Computed values

1. Sr2BaTe2S (C2/c): LDA (remark: doubtful: it includes the strain energy of another functional's geometry) energy of mixing from BaSr2S3 and BaSr2Te3 in the C2/c structure 42.98 meV/atom